DFT results

Calculations on Pt₃Cr₅ in #65 with r²SCAN yield an electrons per atom (filled shells, Cr 3d) of 4.9, a band centre from the Fermi level (filled shells, Cr 3d) of -1.97 eV, an electrons per atom (filled shells, Pt 5d) of 8.9 and a band centre from the Fermi level (filled shells, Pt 5d) of -3.81 eV.
Calculations on ScZr4TiSi4 in P4/m with r²SCAN yield an electrons per atom (filled shells, Si 3p) of 3.0 and a band centre from the Fermi level (filled shells, Si 3p) of -3.01 eV.
Calculations on hilgardite-type Eu₂B₅O₉Br with r²SCAN yield an electrons per atom (filled shells, O 2p) of 4.5, a band centre from the valence band top (filled shells, O 2p) of -7.13 eV, an electrons per atom (filled shells, Br 4p) of 5.3 and a band centre from the valence band top (filled shells, Br 4p) of -5.70 eV.
Calculations on AuPt₂Sr₈ in #12 with r²SCAN yield an electrons per atom (filled shells, Pt 5d) of 9.6, a band centre from the Fermi level (filled shells, Pt 5d) of -2.93 eV, an electrons per atom (filled shells, Au 5d) of 9.9 and a band centre from the Fermi level (filled shells, Au 5d) of -5.06 eV.
With r²SCAN, we obtain for GaZn₃GdBaO₇ in #186 an electrons per atom (filled shells, O 2p) of 5.2 and a band centre from the valence band top (filled shells, O 2p) of -2.41 eV.
With r2SCAN+rVV10, we obtain for C₃₂H₃₀Si₂ in #2 an electrons per atom (filled shells, Si 3p) of 1.9, a band centre from the valence band top (filled shells, Si 3p) of -5.96 eV, an electrons per atom (filled shells, C 2p) of 3.1, a band centre from the valence band top (filled shells, C 2p) of -5.67 eV, an electrons per atom (filled shells, H 1s) of 0.6 and a band centre from the valence band top (filled shells, H 1s) of -5.86 eV.
Calculations on Pt₂PdCo₅ in #139 with r²SCAN yield an electrons per atom (filled shells, Co 3d) of 7.7, a band centre from the Fermi level (filled shells, Co 3d) of -2.73 eV, an electrons per atom (filled shells, Pd 4d) of 9.3, a band centre from the Fermi level (filled shells, Pd 4d) of -3.79 eV, an electrons per atom (filled shells, Pt 5d) of 9.0 and a band centre from the Fermi level (filled shells, Pt 5d) of -3.86 eV.
With r²SCAN, we obtain for VPd9Sb2 in P4/mmm an electrons per atom (filled shells, Sb 5p) of 3.1 and a band centre from the Fermi level (filled shells, Sb 5p) of -4.98 eV.